When a regular Si-Si bond with added H and OH near the interface of SiO2 on Si0.5Ge0.5(001) strained to Si (1.6 Å deep in Si0.5Ge0.5, measured from interface 1) is calculated with r2SCAN (remark: one site in one model; one charge is only metastable; a lower structure may be missing; its depth differs with its charge; the same calculation in HSE06 missed its lab check), the transition level above valence band of Si0.5Ge0.5 (+2/0) is -0.76 eV.